Calculated properties

orthorhombic InTeS in Cmcm, substitutional P impurity at the Te site (P_{Te}), substitution level 1/12 by HSE06 -> electronic DOS in a window of about ±0.4 eV centered on the Fermi energy 0.116 states/eV per atom
Al2GaB3N6 in P31m by GW (G0W0@PBE) -> calculated band-gap energy 5.43 eV
monoclinic Ga2AlAsSe3 in Cm, (010)-oriented surface, film thickness 9.7 Å by PBEsol (remark: doubtful: the cell's symmetry or starting geometry may have kept it from a lower structure) -> E_vac − E_VBM 5.24 eV
rhombohedral Mg3Zn8Al in R3m, substitutional Ge impurity at the Al site (Ge_{Al}), substitution level 1/4 by r2SCAN -> substitution energy 0.39 eV
monoclinic Cs2BaCd2Se4 in C2/m by PBEsol -> elastic-constant Debye temperature TD 155.8 K
triclinic Rb6Zn3PTe5 in P-1, pair in the far arrangement by LDA (remark: doubtful: it includes the strain energy of another functional's geometry) -> pair interaction energy (negative = attractive) 0.007 eV
tetragonal UPTe in I4/mmm, neutral P vacancy (V_{P}), vs. pure elements, 30 atoms/cell by PET-OMat-S (machine-learned potential) -> defect formation enthalpy ΔHf 1.46 eV
Mo2V2S5Te3 in P3m1 by r2SCAN+rVV10 -> a 3.316 Å, c-axis lattice parameter 25.85 Å
monoclinic Hf6P3SeS5 in Cm by r2SCAN+D3(BJ) -> cell volume per atom 20.5 Å³/atom
rhombohedral Fe2CoNi in R3m by HISS -> electronic DOS in a window of about ±0.2 eV centered on the Fermi energy 0.337 states/eV per atom, spin polarization P close to the Fermi level -41.06 %, maximum spin magnetic moment on a single atom 3.133 μ_B
hexagonal AuAg in P-6m2, (11-20)-oriented surface, film thickness 4.3 Å by r2SCAN (remark: doubtful) -> work function Φ 4.90 eV
hexagonal Rh3Co in P63/mmc, substitutional Au impurity at the Rh site (Au_{Rh}), substitution level 1/18 by PBEsol (remark: doubtful: two programs disagree under PBEsol) -> substitution energy 0.62 eV
triclinic K2H2SSe in P-1 by PBEsol -> cell volume per atom 23.6 Å³/atom
trigonal Ba3ScBi2O9 in P-3m1 by PBEsol -> electronic DOS in a window of about ±0.4 eV centered on the Fermi energy 0.105 states/eV per atom
rhombohedral Sc3Zr5N8 in R-3m, neutral N vacancy (V_{N}) (next to 2 Sc and 4 Zr), supercell of 32 atoms by PBEsol -> electronic DOS in a window of about ±0.4 eV centered on the Fermi energy 0.259 states/eV per atom
Sc2MnNiO6 in P21/c by HISS (remark: not the ground state) -> magnetic moment 0.50 μ_B/atom
tetragonal Ti2FeIr in P4/mmm, (110)-oriented surface, film thickness 4.2 Å by r2SCAN (remark: doubtful) -> surface energy 2.19 J/m^2
tetragonal Ba2SrAu in P4/mmm, neutral Au interstitial (Au_{i}), vs. pure elements, 32 atoms/cell by r2SCAN -> defect formation enthalpy ΔHf -1.75 eV
hexagonal Ca3N in P63/mcm, neutral interstitial H atom (H_{i}), 24-atom supercell, Ca-rich conditions by PBEsol -> defect formation enthalpy ΔHf -0.66 eV
rhombohedral PdAu8Zn6 in R-3 by HSE06 -> calculated band-gap energy 0.00 eV
tetragonal YAg2GaAl in P4/nmm, (100)-oriented surface, film thickness 6.2 Å by r2SCAN -> average nearest-neighbor distance 2.666 Å, geometric slab thickness excluding atomic radii 4.258 Å, closest atom–atom distance 2.522 Å
tetragonal YPt5Al2 in I4/mmm, (100)-oriented surface, film thickness 6.1 Å by r2SCAN -> calculated band-gap energy 0.00 eV
trigonal TiTaW in P3m1, (11-20)-oriented surface, film thickness 9.0 Å by vdW-DF -> calculated band-gap energy 0.00 eV
Au2In3 in P63/mmc, (0001) surface, 19.9 Å film by r2SCAN+D3(BJ) -> work function Φ 3.83 eV